Computed values

We ran r2SCAN meta-GGA on decohesion at a (111) layer of indium atoms substituting for copper in Cu [Fm-3m] (In sheet density 18.09 nm⁻² (1 per primitive in-plane cell), no net charge, cleaved between atomic layers 2.06 Å apart, then relaxed with In on the surface) and found that its partial charge on indium from Bader analysis is 0.09 e, its d_min(In-In) is 2.527 Å and its height of indium relative to the outermost substrate atom is 2.48 Å. We ran HSE06 on r2SCAN+rVV10 geometries on tetragonal (P42/nmc) HfO2 co-doped with La on 3.12% and Y on 3.12% of the cation sites, with compensating vacancies on 1.56% of the O sites (fully relaxed, single Hf30LaYO63 SQS) (remark: the same calculation in r2SCAN+rVV10 missed its lab check; the tetragonal cell is distorted, and is tetragonal only on average) and found that its total energy difference with respect to the polar Pca2_1 polymorph is 17.8 meV per formula unit. We ran LAK on r2SCAN geometries on an O atom (bonded to 1 In, 2 Ga and 1 Zn; 2.96 Å from the defect) at an O vacancy with one H 3.3 Å away (charge -1; as H on metal; the missing O was bonded to 2 Ga and 1 Zn; the metals nearest to the vacant site are In at 1.5 Å, Ga at 1.8 Å, Zn at 2.1 Å, In at 3.2 Å and Ga at 3.3 Å) in a-In–Ga–Zn–O with cation ratio In:Ga:Zn = 1:2:1 (remark: such values missed their lab check; a learned potential made the glass; metals trap two of the electrons, and in HSE06 such forms are almost never as stable as charge +1) and found that its C_Q(¹⁷O) is 1.45 MHz. When lanthanum incorporated on the barium sublattice (La_Ba) in rhombohedral BaO3Ti is calculated with DD-RSH-CAM (remark: not converged with the cell's size; this method missed its lab check on levels), the 0–0 transition energy for hole capture starting from charge state 0 is 3.99 eV, the reorganization energy for hole capture by the q = 0 defect is 1.25 eV, the mean energy of the phonons coupled to hole capture by a centre of charge 0 is 75 meV, the Huang–Rhys factor S (lower bound, hole capture, q = 0) is 16.7, the classical NMP hole-capture barrier (initial charge state 0) is 1.49 eV and the PL peak position for radiative hole capture by the 0 charge state is 2.74 eV. When aluminum incorporated on the silicon sublattice next to sulfur incorporated on the oxygen sublattice (Al_Si–S_O) in low quartz (O2Si) (charge +2, spin 1/2, about C1 symmetry, nucleus: O with 2 Si at 1.59 to 1.64 Å, 3.9 Å from the atom with the most spin) is calculated with r2SCAN on HSE06 geometries, the electric quadrupole interaction constant eQV_zz/h of O-17 is -5.46 MHz and the Voronoi spin population of the atom is 0.004 electrons. We ran rev-vdW-DF2 on the band of the C-C stretch of CH bonded to two C and Hf (mixed with the rock of CH3 bonded to N; the lower in wavenumber of 2 such; one mode per cell) at the reacting site after the step HfCp(NMe2)3 → Hf(C5H5)(NMe2)2* + NMe2* on clean silicon (100) surface with p(2×2) dimer buckling (1.2 nm² per periodic cell) (remark: the product may have lower forms) and found that its bond length averaged over the stretching bonds is 1.423 Å. We ran HSE06 hybrid DFT on germanium incorporated on the indium sublattice next to zinc incorporated on the indium sublattice (Ge_In–Zn_In) in cubic In2O3 (charge +1, spin 1/2, on the In site with 6 O at a mean 2.18 Å and the In site with 6 O at a mean 2.19 Å, about C1 symmetry, nucleus: In with 6 O at 2.16 to 2.26 Å, 2.26 Å from the atom with the most spin) (remark: a lower, rearranged state exists) and found that its CQ(¹¹⁵In) is 163 MHz, its ηQ is 0.38, its Voronoi spin population of the atom is -0.005 electrons, its s-projected spin magnetization within the atom's PAW sphere is -0.003 electrons and its p-projected spin magnetization within the atom's PAW sphere is -0.004 electrons. We ran r2SCAN with semicore states on an In atom (bonded to 6 O at 2.17 to 2.42 Å) in amorphous In-Zn oxide (In:Zn = 2:1) (defect-free, quenched sample 7) (remark: such values missed their lab check, which had only other elements; a learned potential made the glass) and found that its C_Q(¹¹⁵In) is -173 MHz. When CH2CHCH* + O* → CHCHCH* + OH* on Rh(100) is calculated with optB88-vdW//rev-vdW-DF2 (remark: the same calculation in rev-vdW-DF2 missed its lab check; a lower path, on which other bonds change too, may exist), the barrier height from the separately adsorbed reactants is 1.33 eV. We ran TASK on r2SCAN geometries on MgZnO2 in space group Pmc2₁ doped to 2.6×10²¹ cm⁻³ with In on the Mg sublattice (12.5% of sites) (ordered alloy, periodically repeated neutral dopants, lattice constants fixed at the undoped r2SCAN values, no SOC) (remark: not checked against measurements) and found that its shift of the lowest split CBM level upon doping is -0.734 eV, its unfolding weight of the lowest-energy CBM sublevel is 89 %, its shift of the second-lowest split CBM level upon doping is 2.455 eV and its spectral weight of the second-lowest level formed by splitting of the conduction band edge Ec is 9 %. We ran ωB97M-V/C-PCM//B3LYP-D4 on B–N bond breaking in the BN model cluster B(NH2)2–NHB(NH2)2 by HF with H3O⁺ in water (3 additional explicit water molecules, 1 M preassociated etchant, associative pathway) (remark: this method missed its lab check; the change with temperature is unreliable; probably overstates the barrier, as another protonated group would leave first) and found that its log10 of the per-bond transition state theory rate in s⁻¹ at 80 °C with 1 M preformed etchant complex is 1.5. We ran PBEsol ΔSCF on r2SCAN+rVV10 geometries on an O atom (bonded to C and Ti) of intact adsorbed Ti(OMe)4 on bare CoSi2(111), ending in a Si-Co-Si trilayer (coverage 0.91 per nm²) (remark: its lab check passed, but had no case like this; the hole is probably overscreened in this small cell) and found that its O 1s core-level binding energy (CLBE, Fermi-level reference, aligned to one measured peak) is 531.72 eV. When Ca on Hf's site next to N on O's site in monoclinic HfO2 [P21/c] (charge +1, spin 1, on the O site with 3 Hf at a mean 2.08 Å, about C1 symmetry, nucleus: Hf with 6 O at 2.04 to 2.20 Å and 1 N at 2.30 Å, 2.3 Å from the atom with the most spin) is calculated with r2SCAN on HSE06 geometries, the Voronoi spin population of the atom is 0.015 electrons. When a Zn atom (bonded to 5 O; to 4 O without the defect; 2.56 Å from the defect) at interstitial H (charge -1; as a hydroxyl; nearest metals Zn at 2.6 Å, Zn at 2.6 Å, In at 2.6 Å, In at 2.6 Å and Ga at 2.7 Å) in a-In–Ga–Zn–O with cation ratio In:Ga:Zn = 5:1:3 is calculated with HSE06 on r2SCAN geometries (remark: such values missed their lab check; a learned potential made the glass; metals trap two of the electrons, and in HSE06 such forms are almost never as stable as charge +1; includes a lasting rearrangement of the glass), the ⁶⁷Zn NQCC (C_Q) is 12.0 MHz. We ran PBEsol on HSE06 geometries on lanthanum incorporated on the zirconium sublattice next to the hydrogen interstitial (La_Zr–H_i) in O4SiZr [I4_1/amd] (charge +1, spin 1/2, about C1 symmetry, nucleus: Zr with 8 O at 2.06 to 2.30 Å, 2.22 Å from the atom with the most spin) (remark: this charge is never the stable one) and found that its ⁹¹Zr nuclear quadrupole coupling constant (NQCC) is -21.6 MHz and its Voronoi spin population of the atom is -0.008 electrons. We ran HSE06 hybrid DFT on C on Si's site near the interface of nitrided SiO2 on the polar faces of 4H-SiC (3.2 Å into the 4H-SiC from interface 1, the Si face, (0001), of 4H-SiC against nitrided SiO2, at a site bonded to 4 C) (remark: one site in one model; this method missed its lab check; includes rebonding) and found that its vertical (-1 → 0) level relative to the valence band maximum of 4H-SiC is 2.12 eV, its E_rel (q: -1 → 0, after the vertical transition) is 0.61 eV and its ΔQ = (Σ mi ΔR_i²)^½ between charge states 0 and -1 is 4.8 amu^½ Å. When an O atom (bonded to 3 In; 2.63 Å from the defect) at interstitial H (charge -1; as H on metal; nearest metals Zn at 1.6 Å, In at 2.1 Å, In at 2.6 Å, In at 3.0 Å and In at 3.4 Å) in a-In–Ga–Zn–O with cation ratio In:Ga:Zn = 2:1:2 is calculated with LAK on r2SCAN geometries (remark: such values missed their lab check; a learned potential made the glass; usually not the lowest form at this charge), the C_Q(¹⁷O) is 4.59 MHz. When hexagonal 2H-WS2 (P63/mmc) with W sites 4.17% occupied by Os (7.7×10²⁰ dopants/cm³) (bulk layered material, dopants in the neutral charge state, periodically repeated, pristine-host r2SCAN+rVV10 cell, C2v (mm2) point symmetry at the dopant site, without SOC) is calculated with TASK on r2SCAN+rVV10 geometries (remark: not checked against measurements), the calculated ε̄ − EV of the second-lowest in-gap impurity band is 1.40 eV, the calculated lower band edge of the next-to-lowest impurity band in the gap, above EV is 1.16 eV, the calculated top of the second-lowest impurity-state band lying in the gap relative to the valence band maximum is 1.50 eV, the fraction of states filled in the second-lowest impurity band in the band gap is 0.0 %, the second-lowest in-gap impurity-band weight on Os is 27 % and the osmium-neighbour weight of the 2nd-lowest impurity band in the gap is 13 %. When B2H6 adsorption on fluorinated rutile-phase TiO2(110) (5.2 F_t and 5.2 F_br per nm²) (0.87 intact molecules per nm²) is calculated with r2SCAN+rVV10 (remark: not checked against measurements; depends on the slab's thickness; the surface is metastable, as it has a lower form; at best metastable, as a reacted form is lower in r2SCAN+rVV10), the adsorption energy E_ads (negative = exothermic) is -0.21 eV. We ran HSE06 hybrid DFT on magnesium incorporated on the boron sublattice next to a nitrogen-on-boron antisite (Mg_B–N_B) in h-BN (at the measured lattice, charge 0, spin 1/2, about C1 symmetry, nucleus: N with 1 N at 1.31 Å, 1 B at 1.44 Å and 1 Mg at 1.94 Å, 1.31 Å from the atom with the most spin) (remark: the sign means little, as η is near 1) and found that its quadrupolar coupling constant CQ for nitrogen-14 is 5.14 MHz and its ηQ is 0.90. When an ordered monolayer of the carboxylic acid C12H24O3 (R-COOH → RCOO* + H*, R = 11-hydroxyundecyl, H* on a surface anion) on bare GaN(10-10) (2.43 molecules per nm², 2 per cell) is calculated with rev-vdW-DF2, the gauche defect count of the molecular tails is 0 per cell, the mean number of adsorbate–substrate bonds is 2 per molecule and the average O–Ga bond length (molecule–surface) is 1.99 Å. We ran transition-state theory on r2SCAN+rVV10 on the etch step (*N)2Si(OH)2 + H2O(g) + H2O(g) → (*N)Si(OH)3 + *NH + H2O(g) (H2O breaking the Si-N back bond, with a second H2O as the proton's relay; once the site has reacted with 1 H2O) on NH2/NH-terminated a-Si3N4 (4.3 NH2 nm⁻², 4.3 NH nm⁻²) (cleavage of the 1.74 Å bond of the Si initially coordinated by O at 1.65 and 1.66 Å and N at 1.74 and 1.74 Å, cell area 1.16 nm²) (remark: this method missed its lab check on barriers; its edge-sharing tetrahedra may be unusually reactive; one patch of a glass that a learned potential made; one site of one small amorphous model; the surface is metastable, as it has a lower form) and found that its log10 of the rate constant in s⁻¹ for reaction from the adsorbed state at 25 °C is -10.7, its log10 of the rate constant in s⁻¹ for reaction from the adsorbed state at 250 °C is -0.5 and its log10 of the rate constant in s⁻¹ for reaction from the adsorbed state at 600 °C is 4.9. We ran r2SCAN on HSE06 geometries on lithium incorporated on the zirconium sublattice (Li_Zr) in monoclinic O2Zr [P2_1/c] (charge -2, spin 1/2, about C1 symmetry, nucleus: O with 3 Zr at 2.03 to 2.18 Å, 2.85 Å from the atom with the most spin) (remark: this charge is never the stable one) and found that its electric quadrupole interaction constant eQV_zz/h of O-17 is -1.03 MHz and its Voronoi spin population of the atom is 0.041 electrons. When an O atom (bonded to 3 In and 1 Zn at 1.98 to 2.26 Å) in amorphous InZnO_x (In/Zn = 1/3) (defect-free, melt-quenched sample 7) is calculated with r2SCAN with semicore states (remark: such values missed their lab check; a learned potential made the glass; the sign means little, as η is near 1), the C_Q(¹⁷O) is 2.26 MHz. When an N atom (bonded to 6 Ti at 2.08 to 2.11 Å; 3.0 Å from the defect's centre; 2.1 Å into the electrode from the electrode's other outer plane) at O on N's site (4.2 Å into the electrode from the electrode's outer plane) in a stack of TiN(001)/a-HfO2/TiN(001) stack is calculated with r2SCAN meta-GGA (remark: one small model of the interface; the stack has a lower, rebuilt form), the ground-state atoms-in-molecules (AIM) charge on N is -1.85 e. We ran LAK on r2SCAN geometries on an In atom (bonded to 5 O; 3.92 Å from the defect) at an O vacancy holding two H (charge 0; as two H on metals; the missing O was bonded to 3 In and 1 Zn; nearest metals In at 2.1 Å, In at 2.1 Å, Zn at 2.3 Å, In at 2.5 Å and Zn at 2.9 Å) in a-In–Ga–Zn–O with cation ratio In:Ga:Zn = 3:1:1 (remark: such values missed their lab check, which had only other elements; a learned potential made the glass) and found that its C_Q(¹¹⁵In) is 392 MHz. When an O atom (neighbours Ga at 1.85 Å (which has 4 O), Ga at 1.89 Å (5 O), Ga at 2.06 Å (6 O)) in amorphous GaZnO_x (Ga/Zn = 5/1) (no defects, quench #6, broadening = 1 eV, energy calibrated to expt. ZnO peak) is calculated with LAK with a full core hole on r2SCAN geometries (remark: such values missed their lab check; a learned potential made the glass), the oxygen K-edge XAS onset (0.25 Mb cross-section threshold) is 532.41 eV, the centroid energy of the O K-edge absorption spectrum between 528 and 548 eV is 538.53 eV, the energy position of peak 1 of 4 in the O K-edge X-ray absorption near-edge structure is 534.2 eV, the O K-edge XAS peak position (peak 2 of 4) is 537.8 eV, the O K-edge XAS peak energy E_peak (3rd of 4) is 541.4 eV and the O K-edge XAS peak position (4th of 4 peaks) is 543.5 eV. We ran r2SCAN meta-GGA on an O atom (bonded to 2 In and 2 Zn; 3.49 Å from the defect) at interstitial H (charge -1; as H on metal; nearest metals Zn at 1.7 Å, Zn at 1.8 Å, In at 2.9 Å, Zn at 3.0 Å and Zn at 3.2 Å) in amorphous InZnO_x (In/Zn = 1/2) (remark: not checked against measurements; a learned potential made the glass; usually not the lowest form at this charge; without the cell's charged background, about 0.2 eV higher per unit of positive charge; with the core hole its sign may differ) and found that its O 1s binding energy shift in the initial-state approximation, relative to the O mean in the pristine film is 0.08 eV and its change in the atom's initial-state O 1s binding energy on introducing the defect is -0.15 eV. When the reaction SiH3CH3* → CH3* + SiH3* on Si-terminated PtSi(011) (axes b < a < c) precovered with 15.8 Si per nm² (slab cell with a surface area of 1.58 nm²) is calculated with optB88-vdW//rev-vdW-DF2 (remark: the same calculation in rev-vdW-DF2 missed its lab check on clean surfaces' barriers; the search may have missed a lower arrangement of the layer; it binds differently on the clean surface), the transition-state energy relative to that on the clean surface, both referenced to the gas phase is 0.49 eV. When thermal ALD of Ni on Ni(111) from Ni(EtCp)2, then chd (doses: 10 Pa for 2 s then 100 Pa for 10 s, with 5 s purges, chd: 1,3-cyclohexadiene) is calculated with a mean-field microkinetic model on optB88-vdW//rev-vdW-DF2 (worse than guessing on published processes) (remark: this model missed its lab check; the model has no sink for the precursor's carbon, so any that stays limits growth), the ALD window start temperature (temperature scan 50 to 400 °C) is 50 °C. When the gas-phase dissociative electron attachment e⁻ + Zr(OMe)3(OSiMe3) → Zr(OMe)2(OSiMe3) + OCH3⁻ is calculated with B2GP-PLYP-D3(BJ)//ωB97X-D3(BJ) (remark: not checked against measurements), the minimum energy thermochemically required for the reaction at 0 K is 3.46 eV. When an interstitial Ti solute atom in organically modified silicate glass (SiCOH) with two methyl groups to every three Si (defect charge +1, EF at mid-gap, mean over cells (lowest-energy site in each)) is calculated with r2SCAN+rVV10 on r2SCAN geometries (remark: not checked against measurements; the glass is a bond-switching model), the formation energy in the Ti-rich limit (bulk Ti reference) is 1.27 eV and the solution energy relative to an isolated Ti atom is -3.61 eV.